With PBEsol, we obtain for β-cristobalite silicon(IV) oxide (I4̄2d) a calculated density of 2.198 g/cm^3, a nearest-neighbor distance averaged over all atoms of 1.617 angstrom, a cell length a of 4.977 angstrom, a c of 7.328 angstrom and a shortest Si nearest-neighbor distance of 1.617 angstrom. Experiment gives it a = 5.07, c = 7.17 Å (β-cristobalite). Experiment gives SiO2 (phase not stated) a density of 2.65 g/cm³ (crystalline).
Calculations on cubic dimagnesium stannide (ε_biax = +2% in the (001) plane) with PBEsol yield a calculated density of 3.533 g/cm^3, a nearest-neighbor distance averaged over all atoms of 2.946 angstrom, a minimum first-shell distance around Mg of 2.946 angstrom, a d_max from Mg to its first coordination shell of 2.946 angstrom and a lattice strain Δd/d0 of the (001) planes of -1.513 %. In the lab, unstrained Mg2Sn (Fm-3m) shows a density of 3.53 g/cm³ (298 K).
Calculations on trigonal Ga₃Ni₂ (P3̄m1) with PBEsol yield a calculated density of 8.037 g/cm^3, a nearest-neighbor distance averaged over all atoms of 2.416 angstrom, a cell length a of 4.003 angstrom, a c of 4.863 angstrom and a mean radius of the first coordination shell around the gallium site of 2.605 angstrom. In experiments on it, a = 4.06, c = 4.9 Å (D5_13 type).
Calculations on Ta2VN3 (P-6) with PBEsol yield a calculated density of 12.00 g/cm^3, a nearest-neighbor distance averaged over all atoms of 2.044 angstrom, a cell length a of 5.079 angstrom, a c of 2.818 angstrom and an average nearest-neighbor distance at the 6-coordinate V site of 2.074 angstrom.
With PBEsol, we obtain for orthorhombic MoTa (Cmmm) a calculated density of 14.06 g/cm^3, a nearest-neighbor distance averaged over all atoms of 2.735 angstrom, a cell length a of 3.197 angstrom, a b lattice parameter of 4.609 angstrom, a c of 4.439 angstrom and an average nearest-neighbor distance at the 8-coordinate Ta site of 2.770 angstrom.
Calculations on hexagonal AgCu₂In (P6̄m2) with r²SCAN yield a calculated density of 8.188 g/cm^3, a nearest-neighbor distance averaged over all atoms of 2.533 angstrom, a cell length a of 4.122 angstrom, a c of 4.821 angstrom and an average nearest-neighbor distance at the 6-coordinate In site of 2.670 angstrom.
With r²SCAN, we obtain for tetragonal ordered Ta₀.₅Nb₀.₅P (P4/mmm) a calculated density of 8.638 g/cm^3, a nearest-neighbor distance averaged over all atoms of 2.526 angstrom, a cell length a of 3.575 angstrom, a c of 5.052 angstrom and an average nearest-neighbor distance at the 6-coordinate P site of 2.527 angstrom.
Calculations on aluminium (ε_biax = -0.5% in the (110) plane) with PBEsol (remark: doubtful: the k-mesh, or the interpolation on it, may be too coarse) yield a calculated density of 2.779 g/cm^3, a nearest-neighbor distance averaged over all atoms of 2.824 angstrom, a minimum first-shell distance around Al of 2.824 angstrom, a d_max from Al to its first coordination shell of 2.860 angstrom and a lattice strain Δd/d0 of the (110) planes of 0.755 %. Measurements on unstrained Al (cubic, Fm-3m) find a density of 2.7 g/cm³ (293 K).